Computed values

r2SCAN + T-matrix and Boltzmann transport gives the Ir<sub>C</sub> defect in zinc-blende silicon carbide (defect charge +1, carrier-phonon scattering not included) (remark: this method missed its lab check on dopants that give free carriers; the defect's scattering is probably a little low) a concentration of defects at which the phonon thermal conductivity at 300 K falls by 10% of 2.6e+18 per cm³ and a concentration of defects at which the phonon thermal conductivity at 300 K falls by 50% of 3.9e+19 per cm³.